First-principles data

We ran DFT (PBE) on a neutral native Li interstitial in ordered Na0.5Li0.5Ta0.5Nb0.5O3 (space group #146) (40-atom supercell, referenced to the pure elements) and found that its formation energy E_f is -0.41 eV. We ran LAK on neutral interstitial H in KCu4S3 (space group #123) (32-atom supercell, referenced to the pure elements) (remark: doubtful: it includes the strain energy of another functional's geometry) and found that its formation energy E_f is 0.71 eV. We ran DFT (PBEsol) on a neutral missing O atom (next to 1 Nb, 1 Ti and 1 W) in NbWTi2O8 (space group #65) (24-atom supercell, referenced to the pure elements) and found that its formation energy E_f is 5.43 eV. When a neutral missing S atom in ordered W0.5Mo0.5SSe (space group #187) (24-atom supercell, referenced to the pure elements) is calculated with optB88-vdW (remark: doubtful: it includes the strain energy of another functional's geometry), the formation energy E_f is 3.49 eV. We ran SevenNet-0 (machine-learned potential) on a neutral Mo-on-S antisite (site 2 of 4) in ordered NbW0.5Mo0.5S4 (space group #25) (24-atom supercell, referenced to the pure elements) (remark: doubtful: it includes the strain energy of another functional's geometry) and found that its formation energy E_f is 2.60 eV. We ran PBE+D3(BJ) on a neutral missing In atom in ordered In0.5Ga0.5S (space group #187) (32-atom supercell, referenced to the pure elements) and found that its formation energy E_f is 2.66 eV. When a neutral Zr-on-Hf antisite in ordered Zr0.5Hf0.5SSe (space group #164) (24-atom supercell, referenced to the pure elements) is calculated with DFT (r2SCAN) (remark: doubtful: it includes the strain energy of another functional's geometry), the formation energy E_f is 0.00 eV. When neutral interstitial O in Zr3Ag (space group #221) (32-atom simulation cell, Zr-rich chemical potentials) is calculated with DFT (PBEsol), the formation energy E_f is -5.45 eV. We ran DFT (PBE) on a neutral missing S atom (next to 1 Mo and 2 Re) in MoRe3S4Te4 (space group #160) (24-atom supercell, referenced to the pure elements) and found that its formation energy E_f is 3.64 eV. We ran DFT-LDA on a neutral Ti-on-Zr antisite in ordered Zr0.5Ti0.5O2 (space group #30) (24-atom supercell, referenced to the pure elements) (remark: doubtful: it includes the strain energy of another functional's geometry) and found that its formation energy E_f is 1.52 eV. We ran DFT (PBE) on a neutral Cu vacancy (site 1 of 2) in LiCu3 (space group Fmmm) (under -0.5% of biaxial strain in the (110) plane, 32-atom cell, Cu-rich) and found that its formation energy E_f is 0.96 eV. When a neutral missing Ge atom (4-fold site) in Ge2SiN4 (space group #74) (28-atom supercell, referenced to the pure elements) is calculated with LAK (remark: doubtful: it includes the strain energy of another functional's geometry), the formation energy E_f is 7.46 eV. When a neutral Ge interstitial in Si5C3Ge2 (space group Cm) (30-atom cell, from the pure elements) is calculated with DFT (PBEsol) (remark: doubtful: it includes the strain energy of another functional's geometry), the formation energy E_f is 4.38 eV. When a neutral missing As atom in β-BaZn2As2 (25-atom supercell, referenced to the pure elements) is calculated with DFT (PBE) (remark: doubtful: it includes the strain energy of another functional's geometry), the formation energy E_f is 1.92 eV. We ran DFT (PBE) on a neutral O vacancy (site 3 of 4) in W2ReO9 (space group Cmmm) (24-atom cell, from the pure elements) and found that its formation energy E_f is 4.13 eV. When a neutral Si interstitial in fluorite-type CoSi2 (space group Fm-3m) (24-atom cell, Co-rich) is calculated with MACE-MPA-0 (machine-learned potential), the formation energy E_f is 3.61 eV. When a neutral missing Na atom (next to 3 Cl and 3 I) in Na3ClI2 (space group #164) (24-atom supercell, referenced to the pure elements) is calculated with DFT-LDA (remark: doubtful: it includes the strain energy of another functional's geometry), the formation energy E_f is 3.68 eV. When a neutral C vacancy (site 2 of 2) in Ti4C3N (space group R-3m) (32-atom cell, from the pure elements) is calculated with DFT (PBEsol) (remark: doubtful: it includes the strain energy of another functional's geometry), the formation energy E_f is 1.04 eV. We ran DFT (PBEsol) on a neutral missing Cd atom (site 2 of 2) in ordered Cd0.4Hg0.2Zn0.4S (space group #160) (30-atom supercell, referenced to the pure elements) and found that its formation energy E_f is 3.47 eV. We ran DFT (r2SCAN) on a neutral Ge-on-Si antisite in ordered Si0.5Ge0.5 (space group #15) (64-atom simulation cell, Si-rich chemical potentials) (remark: doubtful: it includes the strain energy of another functional's geometry) and found that its formation energy E_f is 0.00 eV. When a neutral missing Se atom (site 1 of 2) in Pt3S2Se4 (space group #12) (27-atom supercell, referenced to the pure elements) is calculated with PET-OMat-S (machine-learned potential) (remark: doubtful: it includes the strain energy of another functional's geometry), the formation energy E_f is 1.40 eV. We ran DFT (PBEsol) on a neutral Cd-on-Zn antisite in ordered Cd0.75Zn0.25Te (space group #215) (32-atom supercell, referenced to the pure elements) and found that its formation energy E_f is 0.02 eV. We ran PET-OMat-S (machine-learned potential) on a neutral missing Al atom (site 4 of 4) in Al4N3P (space group #6) (+1.5% biaxial strain in the (001) plane of the ordered structure, 32-atom supercell, referenced to the pure elements) and found that its formation energy E_f is 5.87 eV. When a neutral missing Ag atom in Li2AgIn (space group #216) (32-atom supercell, referenced to the pure elements) is calculated with revTPSS (remark: doubtful: it includes the strain energy of another functional's geometry), the formation energy E_f is 1.12 eV.